A Ru_{Sn} center in rutile SnO2 (charge 0, spin 1, about D2h symmetry, nucleus: Sn with 6 O at 2.06 to 2.07 Å, 3.7 Å from the atom with the most spin, mean of 4 alike) was studied in r²SCAN on HSE06 geometries (remark: the isotropic part lacks core polarization), where its isotropic ¹¹⁹Sn hyperfine coupling constant A_iso equals 19.3 MHz and its anisotropic ¹¹⁹Sn hyperfine coupling constant b (A∥ = a + 2b) equals 0.47 MHz.